Q: What does LC-ωPBE-D3(BJ)/SMD//B3LYP-D4 give for aqueous etching of the Ge-Ge bond of a corner GeH-Ge on a ten-atom germanium cage capped with H (a cluster model of a (111) germanium face) by HF2⁻ (3 more waters included explicitly, 1 mol dm⁻³ etchant, proceeds directly with no adduct) (remark: this method missed its lab check; no saddle was found, so a constrained structure stands in for it)?
A: The G(TS1) − G(separated reactants), Ge-F forms, Ge-Ge breaks, 2 H transfers, 25 °C is 180.8 kJ/mol.

Q: What does r2SCAN give for migration of the C interstitial in RuTi [Pm-3m] (remark: not checked against measurements)?
A: The migration energy for three-dimensional diffusion excluding zero-point energy is 1.82 eV and the ZPE-corrected migration barrier for 3D diffusion is 1.78 eV.

Q: What does r²SCAN+rVV10 give for the reaction Si-Si + H2 → Si-H + H-Si of one molecule with one Si-Si bond in amorphous SiO_x (x = 1.75) in a supercell of composition Si40O70 (typical 2.35 Å Si–Si bond, attacked Si bonded to 3 O and 1 Si, leaving Si to 3 O and 1 Si at angles 105°, 112°, 116° to the bond, transition state) (remark: the glass is a bond-switching model; other bonds change too)?
A: The imaginary vibrational frequency with the remaining glass atoms frozen is 1173 1/cm, the internuclear distance r(Si–Si), attacked atom to leaving atom is 2.63 angstrom, the Si–H distance (attacked atom to the molecule's attacking atom) is 1.76 angstrom, the H–H separation between the attacking and transferring atoms of the molecule is 1.19 angstrom and the Si(leaving)–H(transferred) distance is 1.64 angstrom.

Q: What does r2SCAN give for ordered Ge-for-In substitution (1 per 8 In sites) in InP [F-43m] (charge-neutral In7GeP8 cell with F-43m symmetry, under [111] uniaxial tensile stress, remaining stresses zero)?
A: The length of the most stretched Ge–P bond at 0% tensile strain is 2.466 angstrom, the length of the most stretched Ge–P bond at 1% tensile strain is 2.481 angstrom, the length of the most stretched Ge–P bond at 2.5% tensile strain is 2.509 angstrom, the length of the most stretched Ge–P bond at 5% tensile strain is 2.572 angstrom, the length of the most stretched Ge–P bond at 7.5% tensile strain is 2.648 angstrom and the length of the most stretched Ge–P bond at 10% tensile strain is 2.740 angstrom.

Q: What does PBEsol ΔSCF on r²SCAN+rVV10 geometries give for a Cl atom (in Cl2HSi; bonded to Si; Cl-Si 2.02 Å) of reacted SiHCl3 (split into Cl2HSi (on O) and Cl (on In)) on C-type (bixbyite) In2O3(111) without adsorbates (surface coverage 0.56 nm⁻²) (remark: its lab check passed, but had no case like this; other products may be lower)?
A: The Cl 2p3/2 binding energy (referenced to the vacuum level of the adsorbate-free surface, calibrated to one measured line) is 205.61 eV.

Task: estimate the rev-vdW-DF2 result for the surface reaction HCOO_ads → HCO_ads + O_ads on single-crystal Ir(100) (remark: this method missed its lab check).
Answer: forward activation barrier from the adsorbed reactant 0.71 eV

Task: estimate the optB88-vdW//rev-vdW-DF2 result for cyclo[C(CH3)CH(Si)CHCHCH] adsorbed on Sc/Si-terminated ScSi(010) (axes c < a < b) (remark: the same calculation in rev-vdW-DF2 missed its lab check; some starts fell apart, so it may be short-lived).
Answer: reaction energy to form it from the gases CH4, SiH4 and H2 5.11 eV

Task: estimate the r²SCAN on HSE06 geometries result for vanadium at the Ge position in argutite (GeO2) (charge -1, spin 1, about D2h symmetry, nucleus: O with 2 Ge at 1.84 to 1.85 Å and 1 V at 1.97 Å, 1.97 Å from the atom with the most spin, mean of 4 alike) (remark: in a test radical the isotropic part was over 25% off the all-electron value).
Answer: ¹⁷O isotropic hyperfine coupling constant 1.33 MHz and ¹⁷O anisotropic hfi parameter (A∥ − a)/2 -0.89 MHz

Task: estimate the transition-state theory with Eckart tunneling on ωB97M-V//ωB97X-D3(BJ) result for the gas-phase protolysis SiHI2NH2 + NH3 → SiI2(NH2)2 + H2 (remark: this method missed its lab check on rates).
Answer: base-10 logarithm of the high-pressure-limit probability of reaction per collision at 100 °C -22.2, base-10 logarithm of the high-pressure-limit probability of reaction per collision at 200 °C -18.8, base-10 logarithm of the high-pressure-limit probability of reaction per collision at 300 °C -16.5 and base-10 logarithm of the high-pressure-limit probability of reaction per collision at 400 °C -14.8

Q: What does CCSD(T)//ωB97X-D3(BJ) give for the gas-phase ion-pair formation e⁻ + FeCp(NH2) → FeCp⁺ + NH2⁻ + e⁻ (remark: not checked against measurements)?
A: The reaction threshold energy from thermochemistry at 0 K is 9.68 eV.

Task: estimate the r²SCAN molecular dynamics result for the recoil ejection of Al2Cl5 from the surface of hydroxylated α-Al2O3(0001), with 15.3 bridging OH per nm², then modified (OH replaced by Cl: 15.3 per nm²) (single trajectory, 3.395 eV kick to the whole Al2Cl5 group along the outward normal (2 Al-Cl surface bonds, Al 1.71 Å below the topmost atom), 1.37 nm² cell at 0 K, fragment taken as the kicked atoms with the ligands they carried, less any lost on the way).
Answer: KE_⊥ of the departing fragment at 32.04 fs 3.00 eV, KE_⊥ of the departing fragment at 65.04 fs 2.60 eV, KE_⊥ of the departing fragment at 98.04 fs 2.28 eV, KE_⊥ of the departing fragment at 137.04 fs 2.03 eV, KE_⊥ of the departing fragment at 176.04 fs 1.76 eV and KE_⊥ of the departing fragment at 218.04 fs 1.48 eV

Task: estimate the r2SCAN result for w-AlN:Fe with Fe at 8.33% of cation sites (fully relaxed, single Al44Fe4N48 SQS) (remark: the same calculation in r2SCAN+rVV10 missed its lab check).
Answer: k_t² 5.8 %